DFT results

| Crystal | Symmetry | Functional | Strain at the best match to diamond(001) that keeps its symmetry [%] | Smallest cell that fits diamond(001) within 2% [Å²] | Strain at the best simple match to diamond(001) that keeps its symmetry [%] | Strain at the best simple match to diamond(001) [%] |
|---|---|---|---|---|---|---|
| HfTa2N | P4/nmm, tetragonal | r2SCAN meta-GGA | 8.2 | 108 | 8.2 | 8.2 |